r2SCAN gives Zr3MgC (Cmcm, no. 63) a CIE L* of 71, a CIE a* of 7, a yellowness (b*) of 1 and a chroma in the CIE L*a*b* colour space of 7.

r2SCAN predicts that ZnPd3Ca4 (I4/mcm, no. 140) has a CIE L* of 80, a CIE a* of 1, a yellowness (b*) of 11 and a chroma in the CIE L*a*b* colour space of 11.

r2SCAN gives Al5Ta4 (I4/mmm, no. 139) a CIE L* of 74, a CIE a* of 3, a yellowness (b*) of -2 and a chroma in the CIE L*a*b* colour space of 3.

r²SCAN+rVV10 gives Co3IrTe8 (C2/m) a CIE L* of 78, a CIE a* of -2, a yellowness (b*) of 2 and a chroma in the CIE L*a*b* colour space of 3.